Simulation summary

Crystal	Symmetry	System	Theory	Remark	Result
perovskite LaYbO3	-	stress-free, space group Pnma, pseudocubic axes a ≤ b ≤ c, single domain at 0 K and fixed strain	PBEsol	not checked against measurements	ΔD/(ε_0 ΔE) along c between E = ±1 MV/cm 39.7; ΔP_c at 1 MV/cm 3.43 μC/cm2; dielectric energy density at an applied field of 1 MV/cm in the c direction 1.71 J/cm³
surface-hydroxylated m-HfO2(-111) (2.3 OH_t and 2.3 OH_br per nm²)	-	N atom (in C6H17HfN2; bonded to 2 C and Hf) of the adsorbed product of the step O-Hf(NEtMe)3* → O-HfH(NEtMe)2* + MeN=CHMe (earlier: Hf(NEtMe)4 binds at O-H and loses NEtMe as HNEtMe), surface coverage 0.76 nm⁻²	HSE06 ΔSCF on r2SCAN+rVV10 geometries	not checked against measurements; the product may have lower forms	change in N 1s binding energy from its value for N bonded to 2 C and one Hf in tetrakis(ethylmethylamido)hafnium(IV) vapour -0.25 eV
amorphous InGaZnO4 of low density (5.53 g/cm³)	-	Zn atom (bonded to 5 O at 1.92 to 2.41 Å), defect-free, quenched sample 2	HSE06 on r2SCAN geometries	such values missed their lab check; a learned potential made the glass	⁶⁷Zn quadrupolar coupling constant C_Q -18.6 MHz
amorphous SiO2 surface with an OH density of 4.1 nm⁻²	-	reaction O-H* + MoOCl4 → O-MoOCl3* + HCl at a full inhibitor layer of acetic acid (bound by AcOH + OH* → C2H3O2* + H2O; 3.4 per nm²), less one molecule per cell,, cell footprint 1.45 nm², gas pressure set to 10 Pa	transition-state theory on optB88-vdW//r2SCAN+rVV10	not checked against measurements; one patch of a glass that a learned potential made; the slab has a lower form; with estimated vibrations	log10 of the net turnover frequency in s⁻¹ at 250 °C, neglecting competing reactions -0.7; log10 of the net turnover frequency in s⁻¹ at 400 °C, neglecting competing reactions -0.7; log10 of the net turnover frequency in s⁻¹ at 550 °C, neglecting competing reactions -0.6
intermetallic CuAl(100)	C2/m, No. 12	outer planes as cut: Cu/Al/Al/Cu at depths of 0.0/0.9/1.2/1.3 Å, axes: 12.1 × 4.1 × 6.9 Å	r2SCAN+rVV10//rev-vdW-DF2	not checked against measurements	work function 4.32 eV
intermetallic MgCu4In	F-43m, No. 216	r2SCAN-relaxed structure	HSE06	-	ρ₀λ product (constant mean free path approximation) 7.94 ×10⁻¹⁶ Ω m²
the reaction CH2CHCH* → CHCHCH* + H* on Si-terminated tetragonal WSi2(112)	-	-	optB88-vdW//rev-vdW-DF2	the same calculation in rev-vdW-DF2 missed its lab check	activation barrier relative to the adsorbed reactant 1.46 eV
shorted FeCAP made of (001)-oriented Pca21 Hf0.5Zr0.5O2 and W(110) electrodes	-	8 cation layers thick, ordered alloy, bcc W strained to match the film, abrupt interfaces, single domain, polarization relative to cubic fluorite, 1/2 extra O per outermost cation at the top interface, P pointing toward that interface	TASK on r2SCAN+rVV10 geometries	not checked against measurements	top-interface n-type SBH change from its stoichiometric value -0.54 eV
gallium nitride GaN	P63mc, No. 186	Cu_i at the I1 fault lying in the (0001) plane, in the q = +1 charge state	r2SCAN	not checked against measurements	minimum segregation energy over sites in the planar fault, for the side of the polar fault on which the defect has the lower energy, negative if bound to the fault -0.090 eV
chlorine-covered silicon (001)-2×1 surface containing rebonded SB steps	-	reaction H(g) + Cl* → HCl(g) (abstraction by a radical) at a surface Si atom that is rebonded to a step, surface cell area 4.73 nm²	HSE06-D3(BJ)//r2SCAN+rVV10 with a ωB97M-V cluster correction	not checked against measurements	adsorption energy before reaction (negative if bound) 0.00 eV; energy change on going from the separated reactants to the separated products -0.30 eV; ΔE_rxn from the separated reactants to the adsorbed products, prior to desorption -0.44 eV; energy of desorption of the gaseous product 0.14 eV
reaction Al(N(CH3)3)* → Al* + N(CH3)3* on Al/Ir-terminated IrAl(110)	-	-	optB88-vdW//rev-vdW-DF2	this method puts whole depositions too far uphill	energy of reaction with all species adsorbed separately 0.40 eV
unimolecular decomposition Co(CO)(NO)(PH3)⁻ → CO + Co(NO)(PH3)⁻ in vacuum	-	-	ωB97M-V//ωB97X-D3(BJ)	not checked against measurements; unsure, as CCSD(T) disagrees; spin-contaminated	fragmentation energy at 0 K 1.71 eV
gas-phase electron-impact dissociative ionization e + SiHFBr2 → SiFBr2⁺ + H + 2e	-	-	PBE0-D3(BJ)//ωB97X-D3(BJ)	not checked against measurements	0 K thermochemical threshold energy 11.68 eV
surface-bound I atom on Al-terminated Al3Ti(110)	-	-	rev-vdW-DF2	this method missed its lab check on binding energies	ΔG_ads (harmonic approximation, 200 °C, 10 Pa) -1.73 eV; ΔG_ads (harmonic approximation, 300 °C, 10 Pa) -1.53 eV; ΔG_ads (harmonic approximation, 400 °C, 10 Pa) -1.33 eV
reaction H2* → 2 H* on Si-terminated CoSi2(111) precovered with 16.1 Si per nm²	-	1.12 nm² surface supercell	r2SCAN+rVV10//rev-vdW-DF2	the same calculation in rev-vdW-DF2 missed its lab check on clean surfaces' barriers; the clean surface was searched harder than the layer; the clean surface's value is doubtful; it binds differently on the clean surface	ΔE_a,app (covered − clean), with gas-phase reference states 0.23 eV
gas-phase reaction ZnCl(NMe2) → Zn(NMe2) + Cl	-	-	a collision-limit estimate on PBE0-D3(BJ)	not checked against measurements	log10 of an upper bound on the high-pressure rate constant in s⁻¹ at 200 °C -31.4; log10 of an upper bound on the high-pressure rate constant in s⁻¹ at 300 °C -22.9; log10 of an upper bound on the high-pressure rate constant in s⁻¹ at 400 °C -16.9